r2SCAN+rVV10 run on vacuum-separated HfO2 (111) slab containing 8 cation layers and constructed from the monoclinic structure (space group P21/c), F substituted for O at 2 F per O, 4 O replaced per 49 Å² on each face (remark: not checked against measurements) finished: surface energy (mean of both faces, relative to the crystal and free HF and H2O at 0 K) = -0.7 J/m^2, energy above the monoclinic bulk (space group P21/c), with HF and H2O referenced to the free molecules at 0 K = -138.1 meV per cation, surface reaction energy for HF on the bare film, per O swapped for 2 F with H2O eliminated (negative if downhill) = -1.865 eV, abs. face-to-face vacuum-level offset = 0.00 eV, ΔIP vs. bare film (bulk VBM reference, mean of both surfaces) = 2.56 eV
LDA on r2SCAN+rVV10 geometries run on free-standing (110) slab of polar orthorhombic (Pca21) ZrO2 with 16 cation layers, c as the polar axis, unpassivated (remark: not checked against measurements) finished: surface energy (mean of both faces) = 1.7 J/m^2, relative energy ΔE referenced to monoclinic P21/c bulk = 289.5 meV per cation, total energy of the corresponding bulk phase relative to the bulk m-phase (P21/c) = 40.1 meV per cation, abs. face-to-face vacuum-level offset = 0.02 eV
PBEsol on r2SCAN+rVV10 geometries run on freestanding (001)-oriented nonpolar Pbcn Hf0.5Zr0.5O2 thin film with a thickness of 8 cation layers, bare slab with cations ordered in alternating Hf and Zr planes, Miller indices for a 5.0 × 5.7 × 5.2 Å cell (remark: not checked against measurements) finished: surface energy (mean of both faces) = 1.6 J/m^2, relative energy ΔE referenced to monoclinic P21/c bulk = 497.8 meV per cation, total energy of the corresponding bulk phase relative to the bulk m-phase (P21/c) = 146.6 meV per cation, abs. face-to-face vacuum-level offset = 0.00 eV